First-principles data

crystal & space group & system & functional & remark & result \\
\hline
Al4Ca & I4/mmm, tetragonal & point defect Ca_{i} & DFT (PBEsol) & the same calculation in r2SCAN missed its lab check on diffusion in compounds; a lower path may exist & E_m in the basal plane 1.16 eV; activation energy for diffusion in the basal plane (formation + migration), stoichiometric crystal at 300 °C 4.80 eV; migration energy along the c axis 1.16 eV; activation enthalpy for diffusion parallel to c, ΔH_f + ΔH_m, at stoichiometry and 300 °C 4.80 eV \\
alpha-titanium & P6_3/mmc, hexagonal & vacancy-assisted diffusion of substitutional molybdenum on titanium sites, path: the lowest for long-range travel & DFT (PBEsol) & - & migration energy 0.38 eV \\